Calculated properties

Crystal & System & Functional & Remark & Result \\
\hline
the gas-phase dissociative ionization e⁻ + ScCl2(NMe2) → ScCl(NMe2)⁺ + Cl + 2 e⁻ & - & B2GP-PLYP-D3(BJ)//ωB97X-D3(BJ) & not checked against measurements & thermochemical threshold energy at 0 K 11.42 eV \\
N diffusion along the coincidence-site-lattice interface between Rh(111) and β-Si3N4(0001) & coincidence-site match of 25:3 surface cells, θ = 30°, Si3N4 strain 2%, 2% & RPBE & the same calculation in r2SCAN missed its lab check; an idealized interface & segregation energy from its most stable site in bulk Rh (negative if bound) -1.28 eV \\